DFT results

Q: What does r2SCAN meta-GGA give for the neutral point defect In_La in La3Rh2CuIn3 (P31m) (27-atom host supercell, chemical potentials taken from the elemental phases)?
A: The defect formation energy is 1.64 eV.

Task: estimate the HSE06 hybrid DFT result for Mg2RhNiSb2(0 1 0) (Ibam) (6.2 Å slab).
Answer: calculated band gap 0.00 eV